Computed values

1. amorphous InGaZnO4, Zn atom (neighbours O at 1.90, 1.96, 2.02 and 2.14 Å; nearest metal In at 2.82 Å; 1.96 Å from the defect) at an O vacancy (charge +2; the missing O was bonded to 1 In and 3 Zn; nearest metals Zn at 2.0 Å, In at 2.2 Å, Zn at 2.4 Å, Zn at 2.7 Å and Zn at 3.3 Å): HSE06 on r2SCAN geometries (remark: such values missed their lab check; a learned potential made the glass; includes a lasting rearrangement of the glass) zinc-67 quadrupolar coupling C_Q -23.3 MHz, EFG asymmetry parameter η 0.77
2. amorphous In-Ga-Zn-O (In:Ga:Zn = 2:1:2), Zn atom (bonded to 5 O; to 4 O without the defect; 3.84 Å from the defect) at interstitial H (charge +1; as a hydroxyl; nearest metals In at 2.5 Å, Ga at 2.7 Å, In at 2.7 Å, In at 2.9 Å and Ga at 2.9 Å): HSE06 on r2SCAN geometries (remark: such values missed their lab check; a learned potential made the glass) zinc-67 quadrupolar coupling C_Q 16.9 MHz
3. amorphous In-Ga-Zn-O (In:Ga:Zn = 1:1:4), Zn atom (bonded to 4 O at 1.87 to 2.04 Å), melt-quench model no. 3, without defects: HSE06 on r2SCAN geometries (remark: such values missed their lab check; a learned potential made the glass; the sign means little, as η is near 1) zinc-67 quadrupolar coupling C_Q -20.7 MHz
4. amorphous In-Ga-Zn oxide (In:Ga:Zn = 1:1:2), Zn atom (bonded to 4 O at 1.90 to 2.23 Å), defect-free, quenched sample 3: LAK on r2SCAN geometries (remark: such values missed their lab check; a learned potential made the glass; the sign means little, as η is near 1) zinc-67 quadrupolar coupling C_Q -32.4 MHz